First-principles data

Task: estimate the DFT-PBEsol result for Sb substituting for Ti in ZrTiO4 (space group I-4m2) (1 in 5) (remark: doubtful: it includes the strain energy of another functional's geometry).
Answer: substitution energy E_sub 6.83 eV

Task: estimate the DFT-PBEsol result for a neutral Sn-on-Si antisite (next to 1 Si and 3 Sn) in SnSi4C (space group P3m1) (under -1.6% of biaxial strain in the (0001) plane (on the ordered crystal's own axes), 24-atom cell).
Answer: mean outward NN displacement Δr around the defect 0.195 Å and maximum change in position of a host atom 0.339 Å

Q: What does revPBE give for Al1 Hf3 N1 (space group Cmcm, #63) (remark: doubtful: it includes the strain energy of another functional's geometry)?
A: The ΔHf is -0.88 eV atom⁻¹.

Q: What does DFT-PBE give for Mg1 Nb2 O9 Pb2 Sr1 (space group P-3m1, #164) (remark: doubtful: the cell and its end members may not have kept one structure)?
A: The alloy formation enthalpy from the P-3m1 parent compounds Sr3MgNb2O9 and Pb3MgNb2O9 is -2.789 meV per atom.

Q: What does PBE+D3(BJ) give for the neutral indium vacancy (next to 1 In and 3 S) in ordered In0.5Ga0.5S0.5Se0.5 (space group P3m1, #156) (supercell of 48 atoms) (remark: doubtful)?
A: The total spin magnetic moment of the cell is 0.112 μ_B and the highest spin moment of any atom is 0.006 μ_B.

Task: estimate the DFT-PBEsol result for the (100) surface of ordered AgCl0.6Br0.4 (space group Immm, #71) (slab thickness = 7.8 Å).
Answer: E_vac − E_VBM 5.64 eV

Q: What does DFT-PBE give for the (0001) surface of As2 Cd2 Eu1 (space group P-3m1, #164) (slab thickness = 14.5 Å)?
A: The net magnetic moment μ is 1.39 μB per atom.

Q: What does DFT-PBEsol give for a neutral Zr-on-Hf antisite (next to 5 S and 1 Se) in a sheet of Hf2ZrS3Se3 (27-atom cell)?
A: The z_max − z_min of the atomic positions is 3.201 Å, the mean outward NN displacement Δr around the defect is 0.021 Å and the maximum change in position of a host atom is 0.026 Å.

Task: estimate the DFT-PBEsol result for the (100) surface of ordered Ga0.8Al0.2P0.8As0.2 (space group Imm2, #44) (slab thickness = 7.8 Å).
Answer: electron affinity χ 4.25 eV

Q: What does MACE-MPA-0 (machine-learned potential) give for the (101) surface of Ce2 O2 Te1 (space group I4/mmm, #139) (slab thickness = 3.9 Å)?
A: The surface energy per unit area is 0.62 J/m².

Q: What does DFT (LDA) give for the (001) surface of RuCoSi2 (space group P21) (9.1 Å film) (remark: doubtful: it includes the strain energy of another functional's geometry)?
A: The surface energy per unit area is 2.35 J/m².

Q: What does vdW-DF-cx give for Ba2 Cd1 Fe2 O6 Sr1 (space group C2/m, #12)?
A: The cell volume per atom is 15.2 Å^3/atom.

Q: What does PBE0@PBE give for the neutral sulfur vacancy (site 1 of 3) in ordered SnS1.5Se0.5 (space group P3m1, #156) (supercell of 24 atoms)?
A: The calculated width of the largest electronic gap close to EF is 1.716 eV and the calculated ε(lowest unoccupied) − ε(highest occupied) is 1.716 eV.

Q: What does DFT-PBEsol give for Ge3 Si1 Sn2 (space group Cm, #8) (remark: without LO-TO splitting)?
A: The highest optical phonon frequency at Γ is 369 cm-1.

Q: What does DFT-PBEsol give for the (100) surface of PtPdSi2 (space group Pmn21) (3.5 Å film)?
A: The WF is 4.92 eV.

Task: estimate the DFT-r2SCAN result for the (100) surface of Ti1 W2 (space group Fmmm, #69) (slab thickness = 7.8 Å) (remark: doubtful: it includes the strain energy of another functional's geometry).
Answer: surface energy per unit area 3.25 J/m²

Q: What does DFT-r2SCAN give for the (010) surface of orthorhombic PtSi (slab thickness = 5.4 Å)?
A: The WF is 4.88 eV.
In the lab, PtSi (Pnma) shows a work function of 4.97 eV.

Q: What does TPSS give for TiBrCl (space group P4/nmm) (remark: doubtful: it includes the strain energy of another functional's geometry)?
A: The ΔHf is -1.12 eV atom⁻¹.

Q: What does PBE0@PBE give for the (111) surface of antifluorite Li2Se (slab thickness = 13.7 Å)?
A: The electron affinity χ is 0.81 eV.

Q: What does rev-vdW-DF2 give for an ultrathin sheet of S2 W1 (space group P63/mmc, #194) (layer number N = 1)?
A: The cleavage energy Ecl is 0.41 J/m².

Task: estimate the RPBE result for the (11-20) surface of rhombohedral perovskite LaGaO3 (slab thickness = 5.6 Å).
Answer: E_vac − E_VBM 5.49 eV

Q: What does rev-vdW-DF2 give for the (100) surface of ordered In0.5Ga0.5S (space group Pmn21, #31) (slab thickness = 5.7 Å)?
A: The E_vac − E_VBM is 5.56 eV.

Q: What does DFT-PBE give for the (11-20) surface of ordered ZnS0.6Se0.4 (space group R3m, #160) (slab thickness = 5.9 Å)?
A: The electron affinity χ is 3.64 eV.

Task: estimate the DFT-PBE result for the neutral cadmium vacancy in Cd1 Mg5 (space group C2/m, #12) (supercell of 36 atoms).
Answer: mean outward NN displacement Δr around the defect -0.022 Å and maximum change in position of a host atom 0.052 Å

Q: What does DFT (LDA) give for the (0001) surface of Co2Ni (space group P-3m1) (18.0 Å film) (remark: doubtful: it includes the strain energy of another functional's geometry)?
A: The surface energy per unit area is 2.95 J/m².

Task: estimate the DFT-PBEsol result for the (11-20) surface of C1 Si3 (space group R3m, #160) (slab thickness = 8.2 Å).
Answer: electronic DOS in a window of about ±0.2 eV centered on the Fermi energy 0.288 states/eV per atom

Q: What does WC give for the (001) surface of ZrNi4As2 (space group P42/mnm) (5.6 Å film)?
A: The electronic DOS in a window of about ±0.2 eV centered on the Fermi energy is 0.881 states/eV per atom.

Q: What does DFT-PBEsol give for the (010) surface of ordered LiGa0.5Al0.5O2 (space group C2/m, #12) (slab thickness = 4.3 Å)?
A: The surface energy per unit area is 1.99 J/m².

Q: What does DFT-PBE give for Sn3SiGe4 (space group P-43m)?
A: The ΔHf is 0.07 eV atom⁻¹.

Q: What does DFT-PBE give for the (100) surface of low cristobalite (SiO2) (slab thickness = 5.0 Å)?
A: The E_vac − E_VBM is 8.52 eV.
Experiment gives SiO2 (amorphous) an ionisation energy of 9.4 eV.

Task: estimate the r2SCAN+D3(BJ)-ATM result for I substituting for Te (next to 3 Hf) in HfZrS2Te2 (space group P3m1) (12.5% I) (remark: doubtful).
Answer: electronic DOS in a window of about ±0.4 eV centered on the Fermi energy 0.244 states/eV per atom

Q: What does DFT-PBE give for the (110) surface of Al2 Co1 Ir1 (space group Fm-3m, #225) (slab thickness = 8.3 Å) (remark: doubtful: it includes the strain energy of another functional's geometry)?
A: The surface energy per unit area is 1.94 J/m².